First-principles data

Task: estimate the r2SCAN molecular dynamics result for one impact of a neutral 25 eV Ar atom on (2×1)-reconstructed silicon (100) surface with one bromine atom bonded to each dimer atom (incident along the normal, on a line that passes 0.53 Å from Si 2.5 Å below the top and 1.39 Å from Si 3.8 Å below the top, slab at 0 K, depths below the host's highest atom, negative above it) (remark: one trajectory, not a mean).
Answer: kinetic energy of the substrate at t = 1.2 fs 0.00 eV, kinetic energy of the substrate at t = 7.1 fs 0.00 eV, kinetic energy of the substrate at t = 13 fs 0.00 eV, kinetic energy of the substrate at t = 19 fs 0.02 eV, kinetic energy of the substrate at t = 25.2 fs 0.12 eV and kinetic energy of the substrate at t = 31.6 fs 0.43 eV

Task: estimate the HSE06 result for Ge on In's site next to N on O's site in bixbyite In2O3 (Ia-3) (charge +1, spin 1/2, on the In site with 6 O at a mean 2.18 Å, about C1 symmetry, nucleus: In with 5 O at 2.10 to 2.26 Å and 1 N at 2.50 Å, 2.5 Å from the atom with the most spin) (remark: this charge is never the stable one; the isotropic part lacks core polarization).
Answer: isotropic hyperfine coupling constant a$_{iso}$ for ¹¹⁵In -196 MHz and ¹¹⁵In anisotropic HF coupling A$_{aniso}$ (A∥ = A$_{iso}$ + 2A_aniso) 12.8 MHz

Task: estimate the r2SCAN result for Al$_{0.75}$Sc$_{0.25}$N (wurtzite), B content 8.33% of cation sites (fully relaxed Al$_{32}$Sc$_{12}$B$_{4}$N$_{48}$ supercell, one special quasi-random structure) (remark: not checked against measurements).
Answer: cell parameter a 3.210 Å and lattice constant c 4.969 Å

Q: What does r2SCAN+rVV10 give for WCl$_{6}$/fluorinated m-HfO$_{2}$($\bar{1}$11) (18.3 F nm⁻²) (intact molecule, surface coverage 0.76 nm^-2) (remark: the surface is metastable, as it has a lower form)?
A: The closest nonbonded contact between adsorbate Cl and surface Hf is 3.60 Å and the largest adsorption-induced change in W-Cl bond length is 0.037 Å.

Q: What does rev-vdW-DF2 on r2SCAN+rVV10 geometries give for one H2 molecule on free-standing monolayer h-BN with a four-atom hole (one N and its three neighbours) whose 6 rim atoms each carry one H (remark: r2SCAN+rVV10 missed its lab check on the few such cases measured; partly strain, at r2SCAN+rVV10's lattice constant)?
A: The saddle-point energy for passage through the sheet, referenced to the gas phase is 0.44 eV and the permeation barrier from the physisorbed state is 0.51 eV.

Task: estimate the r2SCAN+rVV10//rev-vdW-DF2 result for the reaction Rh(acac)(cod)* → Rh(cyclo[CH2CH2CHCHCH2CHCHCH])(acac)* + H* on Rh(111) precovered with 5.7 NH per nm² (1.57 nm² cell, acac: acetylacetonate, cod: 1,5-cyclooctadiene) (remark: the same calculation in rev-vdW-DF2 missed its lab check on clean surfaces' barriers; the slab's lower magnetic state isn't used; it binds differently on the clean surface).
Answer: ΔE$_{TS}$ relative to the clean surface (gas-phase reference for both) 2.21 eV

Task: estimate the DD-RSH-CAM result for P$_\text{Al}$ in monoclinic ordered Sc$_{0.125}$Al$_{0.875}$N (Cm, No. 8) (chemically ordered alloy, 2a site, 4 N neighbors, mean bond length 1.91 Å).
Answer: (2+/0) CTL above the VBM 4.28 eV and (2+/0) CTL below the CBM 1.73 eV

Task: estimate the optB88-vdW//r2SCAN+rVV10 result for tricarbonyl(trimethylenemethane)ruthenium adsorbed on a full inhibitor layer of (dimethylamino)trimethylsilane (bound by SiMe3(NMe2) → SiC5H14N* + ½ H2; 2.0 per nm²) on clean W(110) surface (lateral cell area: 1.48 nm²) (remark: not checked against measurements; it binds more strongly between the inhibitors).
Answer: adsorption energy for molecular (undissociated) adsorption, negative if favorable -0.52 eV

Task: estimate the RPBE result for P migration along the Σ5 (310)[001] symmetric tilt grain boundary in fcc Cu (remark: the same calculation in r2SCAN missed its lab check).
Answer: E(substitutional P) − E(most stable P state there) 0.00 eV, relative stability of the P_Cu–V_Cu pair (energy above the most stable P state there) 0.30 eV and E(P interstitial or interstitialcy) − E(most stable P state there) 0.02 eV

Task: estimate the r2SCAN+rVV10 result for AlN (wurtzite), In content 16.7% of cation sites ((0001) film, 0% biaxial strain, one Al$_{40}$In$_{8}$N$_{48}$ SQS) (remark: this method missed its lab check).
Answer: electromechanical coupling factor kt² 5.7 %

Task: estimate the LC-ωPBE-D3(BJ)/SMD//B3LYP-D4 result for aqueous Si-N bond scission in Si(NH$_{2}$)$_{3}$-NH$_{2}$ (a cluster representing silicon nitride) by H$_{3}$PO$_{4}$ in the presence of H$_{3}$O⁺ (associative reaction path, 1 M etchant as a preformed complex, 3 added explicit waters) (remark: this method missed its lab check).
Answer: Gibbs free energy of the reactant complex relative to the separated reactants at 25 °C -59.6 kJ/mol, Gibbs free energy of the first transition state (Si-O bond formation) relative to the separated reactants at 25 °C -44.3 kJ/mol, G$_{rel}$ of the 1st intermediate (adduct, T = 25 °C, referenced to separated reactants) -81.5 kJ/mol, free energy of intermediate 2 (an adduct) with respect to the isolated reactants at 25 °C -69.3 kJ/mol, G$_{rel}$ of the 2nd TS (4 H transfers, T = 25 °C, zero at isolated reactants) -68.6 kJ/mol and Int3 adduct free energy vs. free reactants (25 °C) -141.4 kJ/mol

Q: What does rev-vdW-DF2//r2SCAN+rVV10 give for the reaction HfCp(NMe2)3 → C11H22HfN3* + H* (by C-H scission; HfCp(NMe2)3 = (cyclopentadienyl)tris(dimethylamido)hafnium) at a full inhibitor layer of N,N-dimethylaniline (bound by PhNMe2 → C8H10N* + ½ H2; 1.9 per nm²), less one molecule per cell, on clean Ru(0001) surface (lateral cell area: 1.57 nm²) (remark: not checked against measurements)?
A: The ΔE‡ relative to the separated reactants is -1.03 eV, the E$_{a}$ from the adsorbed state is 0.09 eV, the transition-state energy difference between the inhibited and uninhibited surfaces (inhibited − uninhibited, each at its best site) is 1.30 eV and the ΔE$_{r}$ for forming the adsorbed products from the non-interacting reactants is -1.80 eV.